First-principles data

- Zr2ZnN (Cmcm, #63): MACE-MPA-0 (machine-learned potential) elastic Debye temperature 435.9 K